DFT results

According to r²SCAN, a Ga atom (bonded to 4 O; 2.90 Å from the defect) at interstitial H (charge -1; as a hydroxyl; nearest metals Ga at 2.4 Å, In at 2.6 Å, Ga at 2.7 Å, Ga at 2.9 Å and Zn at 3.1 Å) in a-InGaZnO₄ (cooling rate 3 K/ps) (remark: such values missed their lab check; a learned potential made the glass; metals trap two of the electrons, and in HSE06 such forms are almost never as stable as charge +1) has a ⁷¹Ga quadrupole coupling C_Q (eQV_zz/h) of -16.8 MHz and a ηQ of 0.10.